First-principles data

At the PBEsol level, Au2Te2Se (C2/m) shows an average distance from the Au site to its 6 nearest neighbors of 2.775 Å.